Calculated properties

| crystal | functional | binding energy E_b of adsorbed CF4 [kJ mol⁻¹] | binding energy E_b of adsorbed CHF3 [kJ mol⁻¹] | diameter of the largest sphere that fits in the pores [Å] | PLD [Å] |
|---|---|---|---|---|---|
| Mg2(terephthalate)(terephthalate)(tetrazine) | r2SCAN-D4 | 21.4 | 39.6 | 9.15 | 7.1 |